DFT results

## triclinic (N₂H₆)(C₂O₂N₈) (space group P1̄, no. 2)
r2SCAN+rVV10 results
nearest neighbours (H–N): 1.05 Å
nearest neighbours (O–N): 1.30 Å
nearest neighbours (N–N): 1.31 Å
nearest neighbours (C–N): 1.33 Å

## rhombohedral Na₆PdAu₂ (space group R3̄m, no. 166)
DFT (r2SCAN) results
nearest neighbours (Pd–Au): 2.67 Å
nearest neighbours (Na–Au): 2.89 Å
nearest neighbours (Na–Pd): 3.01 Å

## monoclinic Sr₂Ru₂Ga₃ (space group C2/m, no. 12)
DFT (r2SCAN) results
nearest neighbours (Ru–Ga): 2.50 Å
nearest neighbours (Sr–Ru): 3.04 Å

## rhombohedral chromium diselenide (CrSe₂) (space group R3m, no. 160)
r2SCAN+rVV10 results
nearest neighbours (Cr–Se): 2.47 Å

## triclinic C₇H₁₀BrNO₄S (space group P1̄, no. 2)
r2SCAN+rVV10 results
nearest neighbours (H–O): 1.00 Å
nearest neighbours (H–N): 1.03 Å
nearest neighbours (C–H): 1.08 Å
nearest neighbours (C–C): 1.38 Å
nearest neighbours (O–S): 1.45 Å
nearest neighbours (C–Br): 1.90 Å

## monoclinic Y₆SbP₃S₂ (space group C2/m, no. 12)
DFT (r2SCAN) results
nearest neighbours (Y–P): 2.75 Å
nearest neighbours (Y–S): 2.84 Å
nearest neighbours (Y–Sb): 2.97 Å

## hexagonal RbAg₅S₃ (space group P6̄2c, no. 190)
DFT (r2SCAN) results
nearest neighbours (Ag–S): 2.39 Å
nearest neighbours (Rb–S): 3.31 Å

## cubic HfCo₂Zn (space group Fm3̄m, no. 225)
DFT (r2SCAN) results
nearest neighbours (Co–Zn): 2.60 Å
nearest neighbours (Hf–Co): 2.60 Å

## tetragonal Cs₈Au₅H (space group I4̄, no. 82)
DFT (r2SCAN) results
nearest neighbours (Cs–H): 3.38 Å
nearest neighbours (Cs–Au): 3.56 Å

## Ba4La2Cu2O9 (space group P-4n2)
r2SCAN+U results
nearest neighbours (Cu–O): 1.96 Å
nearest neighbours (La–O): 2.32 Å
nearest neighbours (Ba–O): 2.62 Å

## monoclinic Ta₄MoSe₁₀ (space group Cm, no. 8)
r2SCAN+rVV10 results
nearest neighbours (Ta–Se): 2.52 Å
nearest neighbours (Mo–Se): 2.57 Å

## orthorhombic BaAsO₂Cl (space group Cmcm, no. 63)
DFT (r2SCAN) results
nearest neighbours (As–O): 1.93 Å
nearest neighbours (Ba–O): 2.74 Å
nearest neighbours (Ba–Cl): 3.10 Å